crystal & symmetry & method & V/N [Å³/atom] \\
\hline
Mn$_{2}$Ga$_{3}$ & P4/m & r2SCAN meta-GGA & 14.4 \\